First-principles data

compound & space group & method & elastic stiffness C11 [GPa] & elastic stiffness C12 [GPa] & elastic stiffness C13 [GPa] & elastic stiffness C22 [GPa] & elastic stiffness C23 [GPa] & elastic stiffness C33 [GPa] \\
\hline
CuRhSr$_3$ & No. 11 & DFT (r2SCAN) & 59.0 & 14.7 & 6.5 & 57.7 & 21.7 & 32.7 \\